First-principles data

Crystal, Space group, System, Theory, Result
tetragonal RhEuAsF, P4/nmm, -, r2SCAN meta-GGA, crystal density 8.23 g cm⁻³; cohesion energy 5.01 eV atom⁻¹; N(EF) 0.466 per eV per atom
rhombohedral Al₁₀Mg₃Gd₁₂Si₆O₄₈, R3̄, -, r2SCAN meta-GGA, K0 169 GPa
cubic TiCu₈Te₄I₄, F4̄3m, -, GGA-PBEsol, E_form -0.19 eV atom⁻¹
TiAuAl, P63/mmc, (0001) surface, r2SCAN meta-GGA, E_vac − EF 3.59 eV